Task: estimate the r²SCAN molecular dynamics result for the recoil ejection of F from the surface of initially bare diamond(100), with symmetric dimers (2×1), then modified (added F: 15.8 per nm²) (PKA: outermost F with 1 F–C bond to the surface, E_PKA = 5.482 eV, direction: outward normal, cell: 1.01 nm², temperature: 0 K, one trajectory).
Answer: kinetic energy of the F along the normal (at 7.74 fs) 3.53 eV, kinetic energy of the F along the normal (at 18.48 fs) 1.37 eV, kinetic energy of the F along the normal (at 36.38 fs) 0.53 eV, kinetic energy of the F along the normal (at 59.78 fs) 0.33 eV and kinetic energy of the F along the normal (at 88.37 fs) 0.25 eV